Computed values

1. cleavage of the Ge–O bond by H3PO4 in water for the GeCl(OH)2-OGeH3 cluster model of GeO2, 3 further explicit waters, etchant at 1 mol/L, associative path: ωB97M-V/SMD//B3LYP-D4 (remark: this method missed its lab check; the change with temperature is unreliable) free energy of activation ΔG_act (80 °C, max. rise from reactants or any prior minimum) 41.1 kJ mol⁻¹, log10(k_Eyring/s⁻¹) per bond at 80 °C with 1 mol/L etchant 6.8, free energy of activation ΔG_act (160 °C, max. rise from reactants or any prior minimum) 58.7 kJ mol⁻¹, log10(k_Eyring/s⁻¹) per bond at 160 °C with 1 mol/L etchant 5.9
2. amorphous In2O3, In atom (bonded to 6 O at 2.06 to 2.44 Å) (the lower in coupling of 2 such), defect-free, quenched sample 6: r2SCAN with semicore states (remark: such values missed their lab check, which had only other elements; a learned potential made the glass) QCC C_Q for In-115 -234 MHz
3. hydroxylated (0001) surface of hexagonal La2O3 with 10.0 OH groups per nm², surface O atom (bonded to 2 La, and to Al of the adsorbate; 0.1 Å below the adsorbate-free surface's top heavy atom; one of 2 alike) beside the adsorbed product of the step O-H* + O-AlMeCl* → (O)2AlCl* + CH4 (earlier: AlMe2Cl monomer binds at O-H and loses Me as CH4), coverage 0.83 per nm²: r2SCAN on r2SCAN+rVV10 geometries (remark: one of several forms of this termination; the surface is metastable, as it has a lower form; the product may have lower forms; a little less sure, as it converged slowly) Bader charge on core-ionised O, counting the hole's positive charge -0.88 e
4. C-type yttrium sesquioxide, N–N defect pair (N_O–N_O), charge +4, C1 symmetry: HSE06 at r2SCAN's lattice d(N–N) at the defect 1.109 angstrom
5. reaction RhCp(CO)2* + O* → Rh(CO)2* + cyclo[CH(O)CHCHCHCH]* on Rh(211): rev-vdW-DF2 (remark: this method puts whole depositions too far uphill; a bond is so stretched that an adsorbate may be little more than its pieces) reaction energy at infinite separation of the adsorbed species 0.75 eV
6. AlHBr adsorbed on Al-terminated D023-ZrAl3(110): RPBE//rev-vdW-DF2 (remark: the same calculation in rev-vdW-DF2 missed its lab check) formation energy using bulk aluminum and the gas-phase HBr molecule as references -1.59 eV
7. near-interfacial C-site Si in the Al2O3/4H-SiC(0001) system, 3.2 Å into the 4H-SiC from interface 2, the C face, (000-1), of 4H-SiC against Al2O3, at a site bonded to 4 Si: HISS (remark: one site in one model; the same calculation in HSE06 missed its lab check) spacing of the (q/q−1) and (q+1/q) charge transition levels, U_eff = ε(q/q−1) − ε(q+1/q), at q = +1 0.66 eV, spacing of the (q/q−1) and (q+1/q) charge transition levels, U_eff = ε(q/q−1) − ε(q+1/q), at q = 0 2.93 eV, spacing of the (q/q−1) and (q+1/q) charge transition levels, U_eff = ε(q/q−1) − ε(q+1/q), at q = -1 -1.22 eV
8. protonolysis reaction ZrF4 + CH3CH(CH3)OH → Zr(CH3CH(CH3)O)F3 + HF in the gas phase: transition-state theory with Eckart tunneling on ωB97M-V//ωB97X-D3(BJ) (remark: this method missed its lab check on rates; overstated, as the saddle lies below the reactants) log10(k∞/cm³ molecule⁻¹ s⁻¹) at 100 °C -14.1, log10(k∞/cm³ molecule⁻¹ s⁻¹) at 200 °C -14.2, log10(k∞/cm³ molecule⁻¹ s⁻¹) at 300 °C -14.4, log10(k∞/cm³ molecule⁻¹ s⁻¹) at 400 °C -14.5
9. adsorbate-free Ni (111) facet, surface Ni atom (bonded to 9 Ni, and to N of the adsorbate; 0.1 Å above the adsorbate-free surface's top heavy atom) beside the adsorbed product of the step NH3 → NH2* + H* (NH3 dissociates at a bond to H), coverage 1.20 per nm²: PBEsol ΔSCF on r2SCAN+rVV10 geometries (remark: the product may have lower forms; about the mean of a spin-split line) ΔBE(Ni 2p3/2) vs. the substrate peak 0.17 eV
10. Ti2N (dititanium nitride) in P42/mnm, vacancy-mediated Re diffusion, on Ti's site, paired with a vacancy of Ti: RPBE on r2SCAN geometries (remark: the same calculation in r2SCAN missed its lab check) Ea for diffusion at constant cv 3.08 eV
11. adsorbate-free Al (111) facet, N atom (bonded to 2 C and Hf; one of 2 alike) of intact adsorbed HfCp(NMe2)3, coverage 0.91 per nm²: RPBE ΔSCF on r2SCAN+rVV10 geometries (remark: its lab check passed, but had no case like this; the hole is probably overscreened in this small cell; a charge-transfer final state, so the main line may lie higher) binding energy of the N 1s photoemission line (zero at the Fermi level, calibrated using one measured line) 399.33 eV
12. hydroxylated monoclinic HfO2(001), with 7.6 bridging OH per nm², after replacing 1.9 OH per nm² by Br, 1.05 nm² cell: rev-vdW-DF2//r2SCAN+rVV10 change in the vacuum level from the unmodified surface, with potentials aligned deep in the slab 0.38 eV
13. Ge(111) surface with each topmost Ge atom bonded to one H atom, etch step (*Ge)GeHF2 + HCl(g) → *GeH + GeHClF2(g) (HCl breaking the last Ge-Ge back bond), 1.25 nm² cell: r2SCAN+rVV10 (remark: not checked against measurements) initial-state adsorption energy Ead (negative for binding) -0.27 eV, ΔE_rxn with reactants and products at infinite separation -0.01 eV, relative energy of the adsorbed product state (separated reactants = 0) -0.20 eV, energy required to desorb the volatile reaction product 0.19 eV
14. reaction Al(CH3CH(CH2)CH3)2I* → Al(CH3CH(CH2)CH3)I* + CH3CH(CH2)CH3* on Al/Cu-terminated θ-CuAl2(101): rev-vdW-DF2 (remark: this method puts whole depositions too far uphill) reaction energy at infinite separation of the adsorbed species -0.25 eV
15. gaseous Sn(tBu), name: (tert-butyl)tin: binary-encounter-Bethe (BEB) theory on G0W0 levels//ωB97X-D3(BJ) (remark: not checked against measurements) total electron-impact ionization cross section Q_ion(8 eV) 0.479 Å², total electron-impact ionization cross section Q_ion(10 eV) 1.59 Å², total electron-impact ionization cross section Q_ion(12 eV) 2.58 Å², total electron-impact ionization cross section Q_ion(15 eV) 4.68 Å², total electron-impact ionization cross section Q_ion(20 eV) 8.67 Å², total electron-impact ionization cross section Q_ion(30 eV) 13.7 Å²
16. AlN(10-10) with 1 ML OH atop surface Al and 1 ML H atop surface N (one per site), band of the bend of NH bonded to three Al (the 3rd highest in wavenumber of 3 such; 2 modes per cell) at the reacting site after the step O-H* + MoO2Cl2 → O-MoO2Cl* + HCl, 0.9 nm² cell: r2SCAN+rVV10 (remark: the product may have lower forms) harmonic band position averaged over modes with intensities as weights 894 1/cm
17. HfZrO4 (hafnium zirconate) in Pc, H–W defect pair (H_i–W_Hf), net spin 2 μB at charge +1 and 1 μB at charge 0, in a metastable form at charge 0: HSE06 hybrid DFT (remark: such values missed their lab check) Franck–Condon shift dFC in charge state +1, from the geometry of charge state 0 1.14 eV, Huang–Rhys S of the final charge state +1 after a vertical transition at the geometry of charge state 0 31, effective mode energy in charge state +1, one-dimensional +1/0 configuration coordinate 31 meV, Franck–Condon shift dFC in charge state 0, from the geometry of charge state +1 0.78 eV, Huang–Rhys S of the final charge state 0 after a vertical transition at the geometry of charge state +1 23, effective mode energy in charge state 0, one-dimensional +1/0 configuration coordinate 25 meV
18. CHOH on the DMBD-covered Ru(0001) surface (1.3 DMBD nm⁻²), 1.59 nm² cell, dmbd: 2,3-dimethylbutadiene: rev-vdW-DF2 (remark: this method missed its lab check on clean surfaces; an adsorbed state may be short-lived) ΔEf (vs. CH4(g), H2O(g), H2(g)) 1.22 eV
19. bare InN(11-20), reaction N2H4(g) → NH2* + NH2* (dissociative adsorption; NH2 goes to the N atom and NH2 to the In atom) at two bonded surface atoms (bare In and bare N), 1.40 nm² cell: transition-state theory on rev-vdW-DF2//r2SCAN+rVV10 (remark: r2SCAN+rVV10 missed its lab check on barriers; a higher saddle may lie on the way) base-10 logarithm of the per-site rate (s⁻¹, per free site) of barrier crossing from the gas at 1 Torr and 550 °C -5.3, base-10 logarithm of the per-site rate (s⁻¹, per free site) of barrier crossing from the gas at 1 Torr and 700 °C -4.1, base-10 logarithm of the rate constant (s⁻¹) at 400 °C, with the adsorbed state as the initial state -8.2, base-10 logarithm of the rate constant (s⁻¹) at 550 °C, with the adsorbed state as the initial state -4.0, base-10 logarithm of the rate constant (s⁻¹) at 700 °C, with the adsorbed state as the initial state -1.2
20. missing oxygen atom in amorphous In-Ga oxide with an In-to-Ga atomic ratio of 3:1, 180-atom sample no. 6: HISS + transition-state theory with r2SCAN prefactors (remark: a learned potential made the glass; not checked against measurements; corrected for the glass's own relaxation) base-10 logarithm of the defect diffusivity in cm²/s at 100 °C in the +2 charge state -18.1, base-10 logarithm of the defect diffusivity in cm²/s at 200 °C in the +2 charge state -14.6, base-10 logarithm of the defect diffusivity in cm²/s at 300 °C in the +2 charge state -12.3
21. SiH2CH3* on C6H6-precovered Si-terminated t-MoSi2(112) (1.8 C6H6 per nm²), 1.65 nm² cell: RPBE//rev-vdW-DF2 (remark: the same calculation in rev-vdW-DF2 missed its lab check on clean surfaces; the clean surface's cell may differ in width) change in adsorption energy relative to the clean surface (positive = weaker binding) 0.42 eV
22. P63mc GaN containing 1.2×10²¹ cm⁻³ of Ti_Ga substitutional defects (2.78% of Ga sites), periodic array of neutral dopants, at the undoped r2SCAN lattice, site symmetry m, no spin-orbit coupling: HSE06 on r2SCAN geometries (remark: this method missed its lab check; another form is close in energy, and other methods may prefer it; other states lie between the host-like edges) calculated shift in bandgap energy from the undoped to the doped crystal (host-like band edges) 0.115 eV
23. gas-phase protolysis Cu(acac)2 + CH3CH(CH3)OH → Cu(CH3CH(CH3)O)(acac) + Hacac, Hacac: acetylacetone (enol), acac: acetylacetonate: ωB97X-D3(BJ) r(Cu–O) of the reacting bond in the first reactant 1.92 angstrom, Mayer's bond order for the reacting copper-oxygen bond in the first-listed reactant 1.16, Hirshfeld stockholder charge of the first reactant's copper atom 0.65 e, length of the hydrogen–oxygen bond that reacts in the second reactant 0.96 angstrom, Mayer bond order of the reacting H-O bond in the second reactant 0.98
24. the reaction (CH3)3CNH2* → CH3C(CH2)(CH3)NH2* + H* on Ir(111) precovered with 7.8 NH per nm², 1.03 nm² cell: harmonic transition-state theory on RPBE//rev-vdW-DF2 (remark: the layer has a lower arrangement that the search missed; the barrier may be too high, as the path starts above the reactants' lowest state; the layer rearranges into a higher form than its reference, and a lower one may exist; may be too fast, as any rise to the separated fragments isn't counted) log10 of the rate constant of the forward reaction in s⁻¹ at 200 °C -11.2, log10 of the rate constant of the forward reaction in s⁻¹ at 300 °C -7.2, log10 of the rate constant of the forward reaction in s⁻¹ at 400 °C -4.3, base-10 logarithm of the reaction probability per incident gas molecule at 300 °C, if not blocked by the layer -24.8